Simulation summary

[RPBE//rev-vdW-DF2] the reaction SiBr2I2* → SiBr2I* + I* on Si-terminated Mo3Si(110) (remark: not checked against measurements): ΔEr (each adsorbed species calculated separately) = -0.58 eV
[optB88-vdW//r2SCAN+rVV10] bare W(110), reaction [C2H3O2]* + HfCpCl3 → Cl* + [C2H3O2]Hf(C5H5)Cl2* (HfCpCl3 = trichloro(cyclopentadienyl)hafnium) at a full inhibitor layer of acetic acid (bound by AcOH → C2H3O2* + ½ H2; 7.4 per nm²), less one molecule per cell,, 1.48 nm² cell (remark: not checked against measurements; a product has no bond to the surface, and might desorb): ΔEr for forming the adsorbed products from the non-interacting reactants = 0.10 eV